We ran CCSD(T) at the basis limit on the oxidative addition of the F3Si–NH2 bond to AlCl and found that its E_bind of the complex is 12.93 kJ/mol, its insertion barrier height is 84.23 kJ/mol and its reaction energy ΔE is -69.95 kJ/mol.